Computed values

At the HISS level, a (010)-oriented monoclinic Cs2HPbSb surface (P2_1/m) (13.9 Å thick film) shows a calculated band gap E_g of 0.19 eV. At the PBEsol+DMFT level, the (001) surface of Hf6Fe5Co (Immm) (6.6 Å film) shows a calculated band gap E_g of 0.00 eV. At the HSE06 level, the (110) surface of Hf5CoZn4 (P4/mmm) (9.1 Å film) shows a calculated band gap E_g of 0.00 eV. At the HSE06 level, a (11-20)-oriented rhombohedral ordered Mg1.5Zn1.5La surface (R3m) (7.5 Å thick film) shows a calculated band gap E_g of 0.00 eV.